DFT results

## α-cristobalite SiO2 (101) with silanol number αOH = 4.9 nm⁻² (single silanols), C atom (in C4H13HfN2O; bonded to 3 H and N; C-N 1.45 Å) of the adsorbed product of the step O-Hf(C5H5)(NMe2)2* + H2O → O-Hf(NMe2)2(OH)* + CpH (earlier: HfCp(NMe2)3 binds at O-H and loses NMe2 as HNMe2), coverage 0.61 per nm²
r2SCAN ΔSCF on r2SCAN+rVV10 geometries results
remark: not checked against measurements; the product may have lower forms
C 1s CLS (reference: C bonded to 3 H and 1 N in CpHf(NMe2)3 gas): 0.77 eV
initial-state contribution to ΔEB(C 1s), referenced to the C site with one N and 3 H neighbors in Hf(C5H5)(NMe2)3(g): 1.15 eV
final-state component of the C 1s CLS vs C bonded to 3 H and N in HfCp(NMe2)3(g): -0.38 eV